- Cd3STe2 in P3m1: DFT-HSE06 E_form -0.6 eV atom⁻¹
- Ga2Rh2ZrHfMg2 in Fmm2: DFT-r2SCAN E_form -0.6 eV atom⁻¹
- Sn2PdBa in Pnma: DFT-r2SCAN E_form -0.6 eV atom⁻¹
- InW2C in P6_3/mmc: MS-PBEl E_form 0.3 eV atom⁻¹
- AlSr2NbO6 in P4/mmm, P4/mmm order with 67% unlike pairs: DFT-r2SCAN E_form -3.3 eV atom⁻¹
- Rb2AgRuF6 in Fm-3m: DFT-PBEsol E_form -2.0 eV atom⁻¹
- Mn6V5Si in Cmmm: DFT-r2SCAN (remark: doubtful) E_form -0.3 eV atom⁻¹
- Ge13C in Imm2: PET-OMAD-S (machine-learned potential) E_form 0.1 eV atom⁻¹
- Cu2MgSrAs2 in P-3m1: SCAN (remark: doubtful: it includes the strain energy of another functional's geometry) E_form -0.7 eV atom⁻¹
- Ti3TaP2 in I4mm: RPA@r2SCAN E_form -0.9 eV atom⁻¹
- Hg3Zn2S2Te3 in Imm2: PET-MAD-S 1.6 (machine-learned potential) E_form -0.4 eV atom⁻¹
- LaHI2 in R3m: MACE-MPA-0+D3(BJ) (machine-learned potential) E_form -1.6 eV atom⁻¹